Calculated properties

Q: What does r2SCAN+rVV10 give for iridium telluride (Ir₂Te₅) (P1)?
A: The bulk modulus is 86 GPa.

Task: estimate the DFT-r2SCAN result for gallium rhodium oxide (GaRhO₃) (P6₃/mmc).
Answer: bulk modulus 233 GPa